Computed values

r2SCAN gives the (0 1 0) face of BeSnAsP [Cc, no. 9] an E_vac − E_VBM of 5.24 eV.

r2SCAN gives the (0 0 1) face of Cs₂TlGeTe₄ [C2, no. 5] an E_vac − E_VBM of 3.98 eV.

r2SCAN predicts that the (0 1 0) face of ZrTiO₄ [P2/c, no. 13] has an E_vac − E_VBM of 8.28 eV.

r2SCAN gives the (001) surface of Rb3K(BF4)4 [P21/m] an E_vac − E_VBM of 9.20 eV.

r2SCAN gives the (1 0 1̄) face of K₃SnOF₅ [P2₁, no. 4] an E_vac − E_VBM of 4.51 eV.

r2SCAN gives the (1 0 1) face of SrF₂ [P4/nmm, no. 129] an E_vac − E_VBM of 7.94 eV. In experiments on SrF2 (Fm-3m), the ionisation energy is 10.96 eV (printed as work function, Fermi energy plus half the gap).

r²SCAN+rVV10 gives the (1 0 0) face of PdPS [Pbcn, no. 60] an E_vac − E_VBM of 5.89 eV.

r2SCAN predicts that the (010) surface of Cr3Ta7O19 [Pm] has an E_vac − E_VBM of 6.51 eV.

r2SCAN predicts that the (0 0 1) face of LiBrF₄ [P4/nmm, no. 129] has an E_vac − E_VBM of 7.97 eV.

r²SCAN+rVV10 predicts that the (1 0 2) face of CdGa₂SnAs₄ [I4̄2m, no. 121] has an E_vac − E_VBM of 5.13 eV.

r2SCAN predicts that the (0 1 1) face of Bi₂UO₆ [Immm, no. 71] has an E_vac − E_VBM of 5.32 eV.

r²SCAN+rVV10 gives the (1 1 1̄) face of RbCdInBi₂ [P2/m, no. 10] an E_vac − E_VBM of 3.56 eV.

r2SCAN predicts that the (1 0 1) face of ST12 Ge has an E_vac − E_VBM of 5.13 eV. When Ge (Fd-3m) is measured, the ionisation energy is 4.8 eV (vacuum-cleaved surface).

r2SCAN gives the (10-14) surface of MgBe4CN2 [R-3m] an E_vac − E_VBM of 3.43 eV.

r2SCAN gives the (1 1 0) face of FrPtTlSb₂ [Cmcm, no. 63] an E_vac − E_VBM of 2.97 eV.

r2SCAN predicts that the (1 0 0) face of K₂SrTc₂O₅F₂ [P2₁/m, no. 11] has an E_vac − E_VBM of 2.94 eV.

r2SCAN gives the (1 1 0) face of GaTiTaO₆ [P4₂nm, no. 102] an E_vac − E_VBM of 7.93 eV.

r²SCAN+rVV10 gives the (1 0 0) face of CuFe₂HfC₂O₄F₁₂ [C2/c, no. 15] an E_vac − E_VBM of 8.32 eV.

r2SCAN predicts that the (0 1 0) face of Na₂CN₂ [C2/m, no. 12] has an E_vac − E_VBM of 4.57 eV.

r²SCAN+rVV10 gives the (1 0 0) face of SiNBr [Pbca, no. 61] an E_vac − E_VBM of 6.85 eV.

r²SCAN+rVV10 gives the (1 0 1) face of Ba₄Au₂BiSb [P4/mmm, no. 123] an E_vac − E_VBM of 3.08 eV.

r2SCAN gives the (1 1 0) face of BeO [F4̄3m, no. 216] an E_vac − E_VBM of 7.55 eV.

r²SCAN+rVV10 predicts that the (0 1 0) face of As₂TeSeS [P2₁/c, no. 14] has an E_vac − E_VBM of 5.24 eV.

r2SCAN predicts that the (3 1 1) face of Ra₂BaWO₆ [Fm3̄m, no. 225] has an E_vac − E_VBM of 3.87 eV.